compound & symmetry & system & functional & remark & result & observed \\
\hline
Ca2Li8As3P & Pm & - & optB88-vdW & doubtful: it includes the strain energy of another functional's geometry & formation energy from the elements -0.94 eV per atom & - \\
8H-ZnS & - & I_S center (site 4 of 4), x_I = 12.5% & r2SCAN & - & cell parameter a 3.836 Å; cell length c 26.43 Å; average distance from the impurity site to the 4 nearest atoms 2.892 Å; relative change in mean atomic volume 7.587 % & - \\
rhombohedral WMoS3Te & R3m, #160 & Sb_Te center, substituted fraction x = 1/4 & rVV10 & - & calculated maximum bandgap in the neighbourhood of the Fermi energy 0.288 eV; calculated energy of the lowest unoccupied state relative to the highest occupied state 0.000 eV & - \\
TbAg2Si2 & I4/mmm & - & PBEsol+SOC & - & net magnetization 1.16 μ_B/atom & - \\
tetragonal Ni5Ga2Sb & I4/mmm, #139 & (100) surface, 3.7 Å thick & LDA & - & calculated band gap 0.00 eV & - \\
monoclinic As2SSe2 & C2/m, #12 & - & r²SCAN+D4 & - & photon energy at which the absorption coefficient reaches 10 μm⁻¹ 1.217 eV; R(589 nm) 56.83 %; n at 589 nm 5.394; k at 589 nm 3.015; n at 193 nm 0.618; k at 193 nm 1.497 & As2SSe2 (amorphous): refractive index 2.7 (at 1550 nm) \\
CuGeP2 & I-42d & (110) surface, 3.7 Å film & PBEsol & - & surface formation energy 0.86 J/m2 & - \\
LiYbCu2P2 & P-3m1 & neutral Yb vacancy, 24-atom cell & r2SCAN & doubtful & electronic density of states near the Fermi level (within about 0.4 eV) 1.303 states/eV per atom & - \\
cubic KNa3H4 & Pm-3m, #221 & - & LDA & - & Hill shear modulus 18.19 GPa; Young's modulus (Voigt–Reuss–Hill average) 43.47 GPa; mixing energy relative to KH and NaH in the Fm-3m structure 47.55 meV/atom; Hill-averaged Poisson ratio 0.195; vL (polycrystal) 5.591 km/s; polycrystalline shear wave velocity 3.442 km/s & - \\
Al4Si2SeS & I-4 & - & r2SCAN & - & effective mass of electrons 0.39 m0 & - \\
monoclinic CaAlSiN3 & P21, #4 & neutral He_i center, 36-site supercell & evGW0@PBEsol & - & calculated maximum bandgap in the neighbourhood of the Fermi energy 5.424 eV; calculated energy of the lowest unoccupied state relative to the highest occupied state 5.424 eV & undoped CaAlSiN3 (orthorhombic, Cmc21): band gap 4.91 eV \\
tetragonal SrMg2PtIn & I4mm, #107 & - & HSE06 & - & electronic density of states near the Fermi level (within about 0.2 eV) 0.452 states/eV per atom & - \\
SrTl2O2 & R-3m & sheet, 1 layer & HISS & - & calculated lowest direct bandgap 3.323 eV & - \\
tetragonal BaRuP & P4/nmm, #129 & (100) surface, 4.0 Å thick & HSEsol+SOC & doubtful: it includes the strain energy of another functional's geometry & surface formation energy 1.14 J/m2 & - \\
WPt2 & - & film with its surfaces parallel to the (010) planes, ca. 8 Å thick, outermost platinum exchanged for palladium & PBEsol & - & electronic density of states near the Fermi level (within about 0.2 eV) 0.972 states/eV per atom & - \\
orthorhombic Y2Ni4ZnGe3 & C222, #21 & Al_Ni center (site 2 of 3), substituted fraction x = 1/12 & PET-OMat-S (machine-learned potential) & - & substitution energy E_sub 0.13 eV & - \\